| formula | space group | system | method | remark | surface energy σ [J m⁻²] |
|---|---|---|---|---|---|
| Fe3RhPd2 | Cmmm | (100) surface, 3.8 Å film | MACE-MPA-0 (machine-learned potential) | - | 1.67 |
| Co3Ni2 | R-3m | (11-20) surface, 7.3 Å film | DFT-r2SCAN | - | 2.56 |
| TiSiO4 | P21/c | (010) surface, 8.8 Å film | DFT (LDA) | doubtful: it includes the strain energy of another functional's geometry | 1.17 |
| Ti5Se4 | I4/m | (110) surface, 13.6 Å film | r2SCAN+SOC | doubtful: it includes the strain energy of another functional's geometry | 0.57 |